Computed values

We ran r2SCAN+rVV10 on the reaction C2H5O* + H2 → EtOH + H* at a full inhibitor layer of ethanol (bound by EtOH + OH* → C2H5O* + H2O; 4.7 per nm²) on amorphous Ta2O5 with 4.7 OH per nm² (1.27 nm² cell) (remark: one patch of a glass that a learned potential made; the slab has a lower form) and found that its final-state (FS) bond length of the new H–Ta bond is 1.97 Å.